First-principles data

[DFT-PBEsol] single adatom of W at a step of type A (square microfacet) on Rh(111) (remark: the adatom is metastable, as it's lower once it enters or rearranges the surface): dNN(Rh) at the step foot = 2.38 Å, Bader charge at the foot of the step = 0.84 e, magnitude of the Hirshfeld spin moment at the step's foot = 0.00 μB